Computed values

monoclinic Mg₂B₂O₅ | PBE0 | net spin moment: 0.00 Bohr magnetons per atom
LaHS in P6₃/mmc | r2SCAN+rVV10 | net spin moment: 0.00 Bohr magnetons per atom
SnLaSbP in P4/nmm | r2SCAN | net spin moment: 0.00 Bohr magnetons per atom
ZrNiF₆ in Fm3̄m | r2SCAN | net spin moment: 0.00 Bohr magnetons per atom
IrRhB in Pnma | r2SCAN | net spin moment: 0.10 Bohr magnetons per atom
K2Pd3S4 in Fddd | PBE | net spin moment: 0.00 Bohr magnetons per atom
CdCu₂O₂ in I4̄2d | r2SCAN | net spin moment: 0.00 Bohr magnetons per atom
Sr₃Ag₂O₄Br₂ in I4/mmm | rev-vdW-DF2 | net spin moment: 0.00 Bohr magnetons per atom
FeCoB in Ima2 | PBE | net spin moment: 1.03 Bohr magnetons per atom
Cr₂KO₄ in P2/m | r2SCAN (remark: the magnetic order is undecided) | net spin moment: 0.71 Bohr magnetons per atom
Gd₃LaO₄Cl₄ in Amm2 | r2SCAN (remark: the magnetic order is undecided) | net spin moment: 0.00 Bohr magnetons per atom
Ru₂CeB₂ in I4/mmm | r2SCAN | net spin moment: 0.19 Bohr magnetons per atom